DFT results

hybrid DFT (HSE06) run on Rb4SnPbAs4 (I222) finished: average distance from Pb to its 4 nearest neighbors = 2.719 angstrom
DFT (r2SCAN) run on Sn5PbSi4Ge2 (P1) finished: average distance from Pb to its 4 nearest neighbors = 2.726 angstrom
DFT (r2SCAN) run on Pb2Ge3Si3 (Pm) finished: average distance from Pb to its 4 nearest neighbors = 2.711 angstrom
DFT (r2SCAN) run on PbSiGe4 (Cc) finished: average distance from Pb to its 4 nearest neighbors = 2.700 angstrom, average distance from Si to its 4 nearest neighbors = 2.419 angstrom
DFT (r2SCAN) run on SnPb3Ge4Si4 (P1) finished: average distance from Pb to its 4 nearest neighbors = 2.752 angstrom